First-principles data

crystal & space group & system & functional & density of states N(E) averaged over approximately EF ± 0.2 eV [states/eV per atom] \\
\hline
NbPt2 & - & (110) film, about 10 Å thick, with Hf for the outermost Nb & PBEsol & 0.512 \\
Ta4WMo & P4/mmm & (110) surface, 6.8 Å film & HSE12s+SOC & 0.858 \\